First-principles data

B1 common salt, -3% [111] uniaxial strain by PBE+D3 -> energy relative to the unstrained cell 2.030 meV/atom, uniaxial stress, positive in tension -0.891 GPa
ZnCdSi2O6 in R3, +3% (0001) biaxial strain by PET-OMat-S (machine-learned potential) -> energy relative to the unstrained cell 25.25 meV/atom, mean in-plane stress, positive in tension 12.00 GPa